DFT results

According to r2SCAN, Zr2Si on Si(111), with segregated Ca has an interface energy of 0.50 J/m².